DFT results

LAK on r²SCAN geometries predicts that a Ga atom (neighbours O at 1.83, 1.87, 1.89 and 1.90 Å; nearest metal Zn at 2.94 Å; 4.63 Å from the defect) at an O vacancy (charge +1; the missing O was bonded to 1 In, 1 Ga and 2 Zn; nearest metals Ga at 1.8 Å, In at 2.1 Å, Zn at 2.3 Å, Zn at 2.5 Å and In at 3.6 Å) in a-InGaZnO₄ (cooling rate 270 K/ps) (remark: a learned potential made the glass; this form is never the stable one in HSE06) has an atomic s spin population ρs in the PAW sphere of 0.003 electrons, a p-orbital spin population in the atom's PAW sphere of 0.005 electrons and a d-projected spin population within the atomic PAW sphere of 0.001 electrons.
HSE06 on r²SCAN geometries predicts that an In atom (neighbours O at 2.05, 2.14, 2.15, 2.17 and 2.19 Å; nearest metal In at 3.25 Å; 5.21 Å from the defect) at an O vacancy holding one H (charge 0; as H on metal; the missing O was bonded to 3 In and 1 Ga; nearest metals In at 2.1 Å, In at 2.4 Å, Ga at 2.6 Å, In at 3.0 Å and In at 3.0 Å) in amorphous mixed oxide of indium, gallium and zinc in the atomic proportions 4:1:1 (remark: a learned potential made the glass; this form is never the stable one in HSE06) has an atomic s spin population ρs in the PAW sphere of 0.002 electrons, a p-orbital spin population in the atom's PAW sphere of 0.002 electrons and a d-projected spin population within the atomic PAW sphere of 0.001 electrons.
r2SCAN gives an O atom (neighbours Ga at 1.83 Å (which has 4 O), Ga at 1.87 Å (3 O), Ga at 1.92 Å (4 O); 3.03 Å from the defect) at an O vacancy (charge +1; the missing O was bonded to 2 In and 2 Ga; nearest metals Ga at 1.8 Å, In at 2.1 Å, In at 2.2 Å, Ga at 2.5 Å and Ga at 3.8 Å) in amorphous indium gallium oxide with an atomic In:Ga ratio of 1:2 (remark: a learned potential made the glass; this form is never the stable one in HSE06) an atomic s spin population ρs in the PAW sphere of 0.004 electrons and a p-orbital spin population in the atom's PAW sphere of 0.073 electrons.
r2SCAN predicts that an O atom (neighbours Ga at 1.80 Å (which has 4 O), Ga at 1.85 Å (4 O); 2.67 Å from the defect) at an O vacancy (charge +1; the missing O was bonded to 3 Ga; nearest metals Ga at 1.5 Å, Ga at 1.8 Å, Ga at 2.3 Å, Ga at 3.2 Å and Ga at 3.3 Å) in glassy Ga₂O₃ (remark: a learned potential made the glass; this form is never the stable one in HSE06) has an atomic s spin population ρs in the PAW sphere of 0.005 electrons and a p-orbital spin population in the atom's PAW sphere of 0.111 electrons.
r2SCAN gives a Zn atom (neighbours O at 1.93, 1.93, 2.03 and 2.10 Å; nearest metal Ga at 2.74 Å; 2.23 Å from the defect) at an O vacancy (charge +1; the missing O was bonded to 2 In, 1 Ga and 1 Zn; nearest metals In at 1.9 Å, Zn at 2.2 Å, In at 2.4 Å, Ga at 2.6 Å and Ga at 3.7 Å) in amorphous mixed oxide of indium, gallium and zinc in the atomic proportions 2:3:1 (remark: a learned potential made the glass; it may ionize in a larger cell; this form is never the stable one in HSE06) an atomic s spin population ρs in the PAW sphere of 0.005 electrons, a p-orbital spin population in the atom's PAW sphere of 0.004 electrons and a d-projected spin population within the atomic PAW sphere of 0.008 electrons.
r2SCAN gives a Zn atom (neighbours O at 1.89, 2.03, 2.05 and 2.08 Å; nearest metal Ga at 3.01 Å; 4.73 Å from the defect) at an O vacancy (charge +1; the missing O was bonded to 3 Ga; nearest metals Ga at 1.7 Å, Ga at 1.7 Å, Zn at 3.1 Å, Ga at 3.3 Å and Zn at 3.3 Å) in amorphous mixed oxide of indium, gallium and zinc in the atomic proportions 1:3:2 (remark: a learned potential made the glass; this form is never the stable one in HSE06) an atomic s spin population ρs in the PAW sphere of 0.003 electrons, a p-orbital spin population in the atom's PAW sphere of 0.002 electrons and a d-projected spin population within the atomic PAW sphere of 0.001 electrons.
LAK on r²SCAN geometries predicts that an O atom (neighbours Zn at 1.91 Å (which has 4 O), Zn at 1.92 Å (4 O), Zn at 1.92 Å (4 O); 2.51 Å from the defect) with the most spin in its sphere at interstitial H (charge 0; as H on metal; nearest metals Zn at 1.7 Å, Zn at 1.8 Å, Zn at 2.1 Å, Zn at 3.0 Å and Zn at 3.1 Å) in amorphous indium zinc oxide with an atomic In:Zn ratio of 1:5 (remark: a learned potential made the glass; the structure isn't a minimum in HSE06; this form is never the stable one in HSE06) has an atomic s spin population ρs in the PAW sphere of 0.003 electrons and a p-orbital spin population in the atom's PAW sphere of 0.140 electrons.
r2SCAN gives a Zn atom (neighbours O at 1.90, 1.92, 1.96 and 2.40 Å; nearest metal Ga at 2.96 Å; 4.17 Å from the defect) at an O vacancy holding one H (charge 0; as H on metal; the missing O was bonded to 2 Ga and 1 Zn; nearest metals Ga at 1.8 Å, Zn at 2.0 Å, Ga at 2.4 Å, Zn at 2.5 Å and Zn at 3.1 Å) in amorphous mixed oxide of indium, gallium and zinc in the atomic proportions 1:3:6 (remark: a learned potential made the glass; it may ionize in a larger cell; this form is never the stable one in HSE06) an atomic s spin population ρs in the PAW sphere of 0.004 electrons, a p-orbital spin population in the atom's PAW sphere of 0.003 electrons and a d-projected spin population within the atomic PAW sphere of 0.002 electrons.